First-principles data

Compound; Symmetry; Theory; Remark; Result
SnPb₃SeTe₃; R3m; PBEsol; doubtful; mh* (harmonic average over directions) 0.081 m_0
PbCrF₄ (lead chromium fluoride); C2/m; optPBE-vdW; -; electron band mass 0.62 m_0
SnCu₂S₂Se; Cmc2₁; PET-OMAD-S+D3(BJ) (machine-learned potential); -; "Voigt–Reuss–Hill shear modulus 22.58 GPa; modulus of elasticity (Hill average) 61.82 GPa; ν_VRH 0.369; vL (polycrystal) 4.471 km/s; transverse acoustic velocity vT in polycrystalline form 2.039 km/s; Debye temperature derived from elastic moduli 252.9 K"
Co₂NiAl intermetallic; P4/mmm; PBEsol; -; "calculated density 7.703 g/cm^3; mean NN distance 2.438 Å; unit cell dimension a 3.448 Å; c-axis lattice parameter 3.690 Å; mean Ni-site bond distance (CN = 12) 2.496 Å"